Compound, System, Theory, Remark, Result
adatom of H on free-standing monolayer MoS2 (2H) under 2% biaxial compression, -, rev-vdW-DF2, such values missed their lab check, (+/0) donor level above the valence band 0.89 eV; (+/0) donor level below the conduction band 0.92 eV; vacuum-referenced (+1/0) charge transition level -5.17 eV; (0/-) acceptor level above the valence band 1.59 eV; (0/-) acceptor level below the conduction band 0.22 eV; vacuum-referenced (0/-1) charge transition level -4.48 eV
cubic diamond (carbon), Au_{i}, DD-RSH-CAM, "a lower state may be missing; not converged with the cell's size; spin-orbit coupling matters here, and is left out; less sure for a partly filled d or f shell; the guest may have taken a host atom's site; this method missed its lab check", (2+/+) double donor level above the valence band 0.58 eV; (2+/+) double donor level below the conduction band 4.98 eV
Sc_Mo point defect in suspended monolayer 2H-MoSe2, -, dielectric-dependent range-separated hybrid r²SCAN, such values missed their lab check, (-/2-) double acceptor level above the valence band 2.03 eV; (-/2-) double acceptor level below the conduction band 0.41 eV; vacuum-referenced (-1/-2) charge transition level -3.96 eV
gallium mononitride, "v_{Ga}–O_{N} pair, minimum-energy configuration at every charge state", DD-r²SCAN, not checked against measurements, (-/2-) double acceptor level above the valence band 2.18 eV; pressure coefficient of the (-1/-2) charge transition level with respect to the valence band edge 3 meV/GPa; linear pressure coefficient of E_CBM − ε(-1/-2) 35 meV/GPa